First-principles data

Within r2SCAN, ZrCoPdZn (F-43m) is found to have a states at the Fermi level of 0.37 per eV per atom.

Within r2SCAN, VWCr2 (Fm-3m) is found to have a states at the Fermi level of 0.51 per eV per atom.

Within r2SCAN, Au4Zn2Ga (Cmcm) is found to have a states at the Fermi level of 0.27 per eV per atom.

Within r2SCAN, TiPd4Zn5 (P4/mmm) is found to have a states at the Fermi level of 0.39 per eV per atom.

CaPdAl3 (Pnma) was studied in r2SCAN, where its states at the Fermi level equals 0.29 per eV per atom.

La2RhGe3 (Fmmm) was studied in r2SCAN, where its states at the Fermi level equals 0.27 per eV per atom.

Hf2Pd3Cu2 (C2/m) was studied in r2SCAN, where its states at the Fermi level equals 0.36 per eV per atom.

Y2HfNbN4 (P2/m) was studied in r2SCAN, where its states at the Fermi level equals 0.32 per eV per atom.

Within r²SCAN+rVV10, Cs3Pb2NpSe6 (C2/m) is found to have a states at the Fermi level of 0.30 per eV per atom.

Within r2SCAN, CaZn5Al7 (Imm2) is found to have a states at the Fermi level of 0.37 per eV per atom.

Within r2SCAN, MgZrHg2 (P4/mmm) is found to have a states at the Fermi level of 0.53 per eV per atom.

Within r2SCAN, Y2Ni (Pnma) is found to have a states at the Fermi level of 1.07 per eV per atom.

Ca8Mg2Al (Imm2) was studied in r2SCAN, where its states at the Fermi level equals 0.86 per eV per atom.

Sc2NiPtC (P4/mmm) was studied in r2SCAN, where its states at the Fermi level equals 0.53 per eV per atom.

Within r2SCAN, HoNi2P2 (I4/mmm) is found to have a states at the Fermi level of 0.29 per eV per atom.

TaVTe3 (C2/m) was studied in r²SCAN+rVV10, where its states at the Fermi level equals 0.13 per eV per atom.

Y2CuZn3Al4 (P-4m2) was studied in r2SCAN, where its states at the Fermi level equals 0.32 per eV per atom.

Rh2Pt8Sb (C2/m) was studied in r2SCAN, where its states at the Fermi level equals 1.07 per eV per atom.

Within r2SCAN, Sc3Zn3N (Fd-3m) is found to have a states at the Fermi level of 0.41 per eV per atom.

CoCu (R-3m) was studied in r2SCAN, where its states at the Fermi level equals 0.53 per eV per atom.

Sr6In2P (P21/c) was studied in r2SCAN, where its states at the Fermi level equals 0.30 per eV per atom.

Y3Ni6Si2 (Im-3m) was studied in r2SCAN, where its states at the Fermi level equals 0.28 per eV per atom.

Within r2SCAN, Y2Cu7Zn3 (P2/m) is found to have a states at the Fermi level of 0.52 per eV per atom.

Sr3Pd2Au (Cmmm) was studied in r2SCAN, where its states at the Fermi level equals 0.35 per eV per atom.

Within r2SCAN, ErPdTl (P-62m) is found to have a states at the Fermi level of 0.72 per eV per atom.

YHfPd2 (P4/mmm) was studied in r2SCAN, where its states at the Fermi level equals 0.82 per eV per atom.

Sr2Pd6SiB (R-3m) was studied in r2SCAN, where its states at the Fermi level equals 0.37 per eV per atom.

Within r2SCAN, Y2FeB10 (Pbam) is found to have a states at the Fermi level of 0.13 per eV per atom.

Within r2SCAN, ErAl2 (Fd-3m) is found to have a states at the Fermi level of 0.63 per eV per atom.

Within r2SCAN, Co6RhPt (P-6m2) is found to have a states at the Fermi level of 0.81 per eV per atom.

Zr5Si2Sb (I4/mcm) was studied in r2SCAN, where its states at the Fermi level equals 0.81 per eV per atom.

BaCu5Si2 (Immm) was studied in r2SCAN, where its states at the Fermi level equals 0.29 per eV per atom.